{"compound": "titanium trialuminide", "space_group": "Pmmm", "system": "on the lattice of NiAl3", "method": "PBEsol", "density of states within about 0.2 eV of the Fermi level [states/eV per atom]": 0.503, "mean Fermi velocity [10⁵ m/s]": 3.452, "Drude plasma energy (mean over directions) [eV]": 4.019, "resistivity times mean free path, ρλ (mean over directions) [10⁻¹⁶ Ω m²]": 15.00}
{"compound": "AgPdIn2Bi2", "space_group": "F222", "method": "PBEsol", "density of states within about 0.2 eV of the Fermi level [states/eV per atom]": 0.416}